Calculated properties

Within optB88-vdW, K2LiMoO3F3 in R3 is found to have a theoretical band gap of 3.99 eV.

Within DFT (PBEsol), Ni9AuSn2 in P4/mmm (on the lattice of Ni9InSn2) is found to have a theoretical band gap of 0.00 eV.

Within hybrid DFT (HSE06), Be₃HgS₄ in P4̄3m is found to have a theoretical band gap of 3.44 eV.

Ti₃S₃Se₂Te in P3m1 (lattice fixed to that of Mo₃S₃Se₂Te) was studied in HSE06+D3(BJ), where its theoretical band gap equals 0.00 eV.